Crystal & System & Theory & ΔE relative to the rutile structure [meV atom⁻¹] \\
\hline
rutile magnesium fluoride & started as Pnnm & PBEsol+D3(BJ) & 0.00 \\